Simulation summary

Crystal & Symmetry & Case & experiment & Method & Remark & γ_surf [J m⁻²] \\
\hline
(001)-oriented BaNi₂Si₂ surface & Cmcm, no. 63 & spin-restricted & - & r2SCAN+rVV10 & - & 1.02 \\
(112̄0)-oriented Ba₃ScTe₂S₃ surface & P6₃/mcm, no. 193 & - & - & r2SCAN+rVV10 & - & 0.63 \\
(001)-oriented low-temperature LaIr₂Si₂ surface & - & - & - & DFT-r2SCAN & - & 1.40 \\
(011̄2)-oriented Chevrel-phase PbMo₆S₈ surface & - & - & - & DFT-r2SCAN & - & 0.51 \\
(0001)-oriented BaMg₂I₆ surface & P3̄1m, no. 162 & - & - & r2SCAN+rVV10 & - & 0.07 \\
(110)-oriented YScAu₂ surface & Fm3̄m, no. 225 & - & - & r2SCAN+rVV10 & - & 1.27 \\
(010)-oriented B-Ta₂O₅ surface & - & - & - & DFT-r2SCAN & - & 1.17 \\
(103)-oriented TlCu₂Se₂ surface & I4/mmm, no. 139 & - & - & DFT-PBE & - & 0.20 \\
(001)-oriented AcNiGe₂ surface & Cmcm, no. 63 & spin-restricted & - & DFT-r2SCAN & - & 1.06 \\
(100)-oriented face-centered cubic Pb surface & - & - & Pb (fcc, Fm-3m): mean surface energy 0.56 J/m² & DFT-PBE & - & 0.31 \\
(100)-oriented LiBaNiGe surface & P2₁/m, no. 11 & spin-restricted & - & DFT-PBE & - & 0.43 \\
(0001)-oriented Ba₂Sc₂Cu₁₃ surface & R3m, no. 160 & - & - & DFT-r2SCAN & - & 0.17 \\
(213̄0)-oriented BiCuSe₂ surface & P6₃mc, no. 186 & - & - & r2SCAN+rVV10 & - & 0.47 \\
Cs2SnF4 & I4mm & (110) surface & - & r2SCAN+rVV10 & perhaps lowered by a distortion & 0.18 \\
(001)-oriented NaCa₄HO₄ surface & I4/m, no. 87 & - & - & r2SCAN+rVV10 & - & 0.83 \\
(011̄2)-oriented A-type La₂O₃ surface & - & - & - & DFT-r2SCAN & - & 0.98 \\
(0001)-oriented PbNbS₂ surface & P3̄m1, no. 164 & - & - & DFT-r2SCAN & - & 0.07 \\
Th2SbN2 & I4/mmm & (103) surface & - & DFT-r2SCAN & - & 0.83 \\
TbCo2Si2 & I4/mmm & (105) surface, no spin & - & DFT-r2SCAN & - & 2.02 \\
(0001)-oriented YBiO₃ surface & R3̄, no. 148 & - & - & r2SCAN+D4 & - & 0.19 \\
Li2PtCl6 & P-31m & (10-12) surface & - & r2SCAN+rVV10 & - & 0.19 \\
(001)-oriented CdI surface & C2/m, no. 12 & - & - & r2SCAN+D4 & - & 0.10 \\
(112)-oriented orthorhombic SrSnO₃ surface & Pnma, no. 62 & - & - & DFT-r2SCAN & - & 1.40 \\
(110)-oriented KNO₂ surface & Imm2, no. 44 & - & - & r2SCAN+rVV10 & - & 0.18 \\
(100)-oriented LiMgPdSb surface & F4̄3m, no. 216 & - & - & r2SCAN+rVV10 & - & 0.78 \\
ZrGeSb & P4/nmm & (001) surface & - & r2SCAN+rVV10 & - & 1.08 \\
(0001)-oriented BaTh₂Cu₆ surface & P6/mmm, no. 191 & - & - & DFT-r2SCAN & - & 0.84 \\
CsLi4Pt8 & P-6m2 & (0001) surface & - & DFT-PBE & - & 0.25 \\
(112̄1)-oriented BaAuSi surface & P6̄m2, no. 187 & - & - & DFT-PBE & - & 0.71 \\
(101)-oriented La₂ON surface & I4₁/amd, no. 141 & - & - & DFT-r2SCAN & - & 0.99 \\
Sr2Pt2Cd & Immm & (011) surface & - & DFT-PBE & - & 0.65 \\
(100)-oriented antiperovskite La₃InN surface & Pm3̄m, no. 221 & - & - & r2SCAN+rVV10 & - & 1.04 \\